DFT results

compound, symmetry, system, functional, remark, relative total energy (P4/mmm phase taken as zero) [meV per atom]
Ba2ZrHfO6, Fm-3m, -, vdW-DF-cx, doubtful: it includes the strain energy of another functional's geometry, -0.25
LiCuH2, I-42d, -, PBE, -, -85.19
Ba2ZrTiO6, P4/mmm, started as Pmm2, PBE+U, doubtful: it includes the strain energy of another functional's geometry, -0.02
Pb2SnTiO6, P4mm, -, PBEsol+U, doubtful: it includes the strain energy of another functional's geometry, -10.14